First-principles data

(10-10) face of α-quartz SiO2 carrying 7.6 vicinal silanol groups per nm², etch step (*O)2SiF2 + HF(g) + H2O(g) → (*O)SiF3 + *OH + H2O(g) (HF breaking the Si-O back bond, with H2O as the proton's relay; once the site has reacted with 1 HF), periodic slab with a lateral area of 1.31 nm² by RPBE//r2SCAN+rVV10 (remark: not checked against measurements; a better way to the gas may need less) => desorption energy of the gaseous product -0.49 eV
unmodified (001) face of monoclinic-phase ZrO2, etch step *OH + *OH → *O + H2O(g) (H2O forming from OH and a neighbouring OH; once the site has reacted with 2 HBr), lateral cell area of 1.07 nm² by RPBE//r2SCAN+rVV10 (remark: not checked against measurements; the product is barely a minimum; the surface is metastable, as it has a lower form) => desorption energy of the gaseous product 0.49 eV
slab of Si(111) in which every first-layer atom is bonded to one CH3, etch step (*Si)3Si(CH3) + HF(g) + H2O(g) → (*Si)2SiF(CH3) + *SiH + H2O(g) (HF breaking the Si-Si back bond, with H2O as the proton's relay), periodic slab with a lateral area of 1.15 nm² by HSE06-D3(BJ)//r2SCAN+rVV10 with a CCSD(T) cluster correction (remark: not checked against measurements; a better way to the gas may need less) => desorption energy of the gaseous product 0.20 eV
β-Si3N4(0001) with 6.0 × 10¹⁴ NH2/cm² and 6.0 × 10¹⁴ NH/cm², etch step (*N)2(*NH)Si(CH3) + HF(g) + H2O(g) → (*N)2SiF(CH3)···*NH2 + H2O(g) (HF adding across the Si-N back bond (to *NH), with H2O as the proton's relay), periodic slab with a lateral area of 1.50 nm² by HSE06-D3(BJ)//r2SCAN+rVV10 with a ωB97M-V cluster correction (remark: not checked against measurements; a better way to the gas may need less) => desorption energy of the gaseous product 0.68 eV